Computed values

According to r2SCAN+rVV10, Hf(NMe2)4 adsorbed on fluorinated anatase TiO2(101), with 5.2 terminal F and 5.2 bridging F per nm² (associative (non-dissociative) adsorption at 0.86 nm⁻²) (remark: the gap nearly closes, so it's sensitive to the cell and method; at best metastable, as a reacted form is lower in r2SCAN+rVV10) has a d_min(Hf_ads-F_surf) of 2.16 Å, a largest adsorption-induced change in Hf-N bond length of 0.111 Å, a largest adsorption-induced change in C-N bond length of -0.010 Å and a largest adsorption-induced change in C-H bond length of 0.010 Å. According to HSE06, rhenium substituting for tungsten next to one hydrogen adatom in free-standing monolayer 2H-WSe₂ has a thermodynamically stable charge state with the Fermi level at mid-gap of 0.00 e, an upper end of the range of stable charges of 1 e and a smallest stable q (signed) of 0.00 e. At the rev-vdW-DF2 level, NH adlayer on Si-terminated TaSi₂(10-12) (in-plane cell area 1.53 nm²) (remark: the surface itself rearranges; at best metastable in rev-vdW-DF2) shows a work function for an areal density of 16.4 adsorbates per nm² of 3.84 eV and an adsorbate Bader charge, averaged over the adlayer, at 16.4 adsorbates/nm² of -1.43 e. According to PBEsol, Ru_4 cluster on the clean distorted cubic TaN(100) surface (lowest-lying isomer found, unreacted with the support) (remark: the same calculation in r2SCAN+rVV10 missed its lab check; rests on an intact structure that is metastable against reacting with the surface; a soft, vacancy-free slab, unlike the real crystal) has a binding energy per atom relative to isolated adatoms (positive = bound) of 0.56 eV and a dissociation energy for loss of one atom as an isolated adatom of 0.71 eV.